First-principles data

Compound & Case & Theory & Remark & Result \\
\hline
amorphous phase of In-Ga-Zn-O with 1:2:1 cation stoichiometry & Ga atom (bonded to 5 O; 3.95 Å from the defect) at interstitial H (charge +1; as a hydroxyl; nearest metals Zn at 2.4 Å, In at 2.6 Å, In at 2.6 Å, Ga at 2.9 Å and Ga at 3.0 Å) & HSE06 on r2SCAN geometries & such values missed their lab check; a learned potential made the glass & quadrupole coupling C_Q of ⁷¹Ga -29.9 MHz \\
a-InGaZnO4 & Ga atom (bonded to 4 O; 3.50 Å from the defect) at interstitial H (charge -1; as H on metal; nearest metals Ga at 1.6 Å, In at 2.1 Å, In at 2.7 Å, Zn at 3.3 Å and In at 3.4 Å) & LAK on r2SCAN geometries & such values missed their lab check; a learned potential made the glass; usually not the lowest form at this charge & quadrupole coupling C_Q of ⁷¹Ga 29.3 MHz \\
amorphous phase of In-Ga-Zn-O with 1:3:2 cation stoichiometry & Ga atom (bonded to 4 O; to 5 O without the defect; 2.42 Å from the defect) at an O vacancy holding one H (charge -1; as H on metal; the missing O was bonded to 1 In and 3 Ga; nearest metals Ga at 1.8 Å, Ga at 2.2 Å, In at 2.2 Å, Ga at 2.4 Å and Ga at 3.0 Å) & DFT (r2SCAN) & such values missed their lab check; a learned potential made the glass; metals trap two of the electrons, and in HSE06 such forms are almost never as stable as charge +1; includes a lasting rearrangement of the glass; the sign means little, as η is near 1 & quadrupole coupling C_Q of ⁷¹Ga 14.0 MHz; field-gradient asymmetry η 0.91 \\
amorphous In-Ga-Zn oxide (In:Ga:Zn = 1:3:6) & Ga atom (bonded to 5 O; 3.62 Å from the defect) at an O vacancy (charge +2; the missing O was bonded to 1 In and 3 Zn; nearest metals Zn at 2.2 Å, In at 2.4 Å, Zn at 2.8 Å, Ga at 3.0 Å and Zn at 3.0 Å) & LAK on r2SCAN geometries & such values missed their lab check; a learned potential made the glass & quadrupole coupling C_Q of ⁷¹Ga -20.4 MHz \\
a-GaZnO (Ga:Zn = 5:1) & Ga atom (bonded to 4 O at 1.85 to 1.87 Å) (the lower in coupling of 2 such), defect-free, quenched sample 2 & r2SCAN with semicore states & such values missed their lab check; a learned potential made the glass & quadrupole coupling C_Q of ⁷¹Ga 15.4 MHz \\
amorphous phase of In-Ga-Zn-O with 2:1:1 cation stoichiometry & Ga atom (bonded to 5 O; to 4 O without the defect; 3.38 Å from the defect) at an O vacancy holding one H (charge -1; as H on metal; the missing O was bonded to 2 In and 2 Zn; nearest metals Zn at 1.5 Å, Zn at 2.1 Å, In at 2.5 Å, In at 2.5 Å and In at 2.9 Å) & HSE06 on r2SCAN geometries & such values missed their lab check; a learned potential made the glass; it may ionize in a larger cell; metals trap two of the electrons, and in HSE06 such forms are almost never as stable as charge +1; includes a lasting rearrangement of the glass; the sign means little, as η is near 1 & quadrupole coupling C_Q of ⁷¹Ga -16.9 MHz \\
amorphous phase of In-Ga-Zn-O with 10:1:1 cation stoichiometry & Ga atom (bonded to 4 O; to 5 O without the defect; 3.80 Å from the defect) at interstitial H (charge +1; as a hydroxyl; nearest metals Zn at 2.4 Å, In at 2.6 Å, Ga at 2.6 Å, In at 2.7 Å and In at 2.8 Å) & HSE06 on r2SCAN geometries & such values missed their lab check; a learned potential made the glass & quadrupole coupling C_Q of ⁷¹Ga 21.2 MHz \\
amorphous phase of In-Ga-Zn-O with 2:1:2 cation stoichiometry & Ga atom (with a share of the trapped electrons; neighbours O at 1.86, 1.93 and 1.96 Å; nearest metal In at 2.70 Å; 1.8 Å from the defect) at an O vacancy (charge 0; the missing O was bonded to 3 In and 1 Ga; nearest metals Ga at 1.8 Å, In at 2.0 Å, In at 2.4 Å, In at 2.5 Å and Ga at 3.5 Å) & LAK on r2SCAN geometries & such values missed their lab check; a learned potential made the glass & quadrupole coupling C_Q of ⁷¹Ga -15.5 MHz; field-gradient asymmetry η 0.25 \\
a-InGaO (In:Ga = 1:5) & Ga atom (bonded to 5 O at 1.88 to 2.02 Å) (the higher in coupling of 2 such), defect-free, quenched sample 2 & LAK on r2SCAN geometries & such values missed their lab check; a learned potential made the glass & quadrupole coupling C_Q of ⁷¹Ga 22.4 MHz \\
a-Ga2O3 & Ga atom (bonded to 5 O; 3.94 Å from the defect) at an O vacancy (charge 0; the missing O was bonded to 3 Ga; nearest metals Ga at 1.3 Å, Ga at 1.7 Å, Ga at 2.4 Å, Ga at 3.3 Å and Ga at 3.7 Å) & HSE06 on r2SCAN geometries & such values missed their lab check; a learned potential made the glass & quadrupole coupling C_Q of ⁷¹Ga -8.2 MHz \\
a-InGaO (In:Ga = 1:2) & Ga atom (bonded to 5 O; 3.28 Å from the defect) at interstitial H (charge +1; as a hydroxyl; nearest metals Ga at 2.4 Å, Ga at 2.4 Å, Ga at 2.7 Å, Ga at 2.8 Å and Ga at 3.0 Å) & DFT (r2SCAN) & such values missed their lab check; a learned potential made the glass; includes a lasting rearrangement of the glass & quadrupole coupling C_Q of ⁷¹Ga -13.7 MHz; field-gradient asymmetry η 0.57 \\
amorphous phase of In-Ga-Zn-O with 2:1:3 cation stoichiometry & Ga atom (bonded to 4 O; 3.30 Å from the defect) at interstitial H (charge +1; as a hydroxyl; nearest metals Zn at 2.3 Å, In at 2.3 Å, Zn at 2.4 Å, Ga at 2.7 Å and Zn at 3.0 Å) & DFT (r2SCAN) & such values missed their lab check; a learned potential made the glass & quadrupole coupling C_Q of ⁷¹Ga 16.7 MHz; field-gradient asymmetry η 0.38 \\
amorphous phase of In-Ga-Zn-O with 4:1:1 cation stoichiometry & Ga atom (with a share of the trapped electrons; neighbours O at 1.85, 1.87 and 1.90 Å; nearest metal In at 2.79 Å; 1.66 Å from the defect) at an O vacancy holding one H (charge -1; as H on metal; the missing O was bonded to 4 In; nearest metals Ga at 1.7 Å, In at 1.7 Å, In at 1.8 Å, In at 3.2 Å and Zn at 3.6 Å) & LAK on r2SCAN geometries & such values missed their lab check; a learned potential made the glass; it may ionize in a larger cell; metals trap two of the electrons, and in HSE06 such forms are almost never as stable as charge +1; the sign means little, as η is near 1 & quadrupole coupling C_Q of ⁷¹Ga -10.2 MHz; field-gradient asymmetry η 0.93 \\
a-GaZnO (Ga:Zn = 2:1) & Ga atom (bonded to 4 O; 3.59 Å from the defect) at interstitial H (charge -1; as H on metal; nearest metals Ga at 1.6 Å, Zn at 1.8 Å, Ga at 2.9 Å, Ga at 3.2 Å and Zn at 3.2 Å) & LAK on r2SCAN geometries & such values missed their lab check; a learned potential made the glass; usually not the lowest form at this charge; includes a lasting rearrangement of the glass & quadrupole coupling C_Q of ⁷¹Ga -12.8 MHz \\
amorphous phase of In-Ga-Zn-O with 1:4:1 cation stoichiometry & Ga atom (bonded to 5 O; 3.29 Å from the defect) at interstitial H (charge -1; as a hydroxyl; nearest metals Ga at 2.4 Å, In at 2.4 Å, Ga at 2.6 Å, Ga at 2.7 Å and Ga at 3.3 Å) & HSE06 on r2SCAN geometries & such values missed their lab check; a learned potential made the glass; metals trap two of the electrons, and in HSE06 such forms are almost never as stable as charge +1; includes a lasting rearrangement of the glass & quadrupole coupling C_Q of ⁷¹Ga -9.1 MHz \\
amorphous In-Ga oxide (In:Ga = 1:1) & Ga atom (bonded to 5 O; 3.23 Å from the defect) at an O vacancy holding one H (charge -1; as H on metal; the missing O was bonded to 1 In and 2 Ga; nearest metals Ga at 1.9 Å, Ga at 2.0 Å, In at 2.2 Å, In at 3.1 Å and Ga at 3.2 Å) & HSE06 on r2SCAN geometries & such values missed their lab check; a learned potential made the glass; it may ionize in a larger cell; metals trap two of the electrons, and in HSE06 such forms are almost never as stable as charge +1; the sign means little, as η is near 1 & quadrupole coupling C_Q of ⁷¹Ga -18.5 MHz \\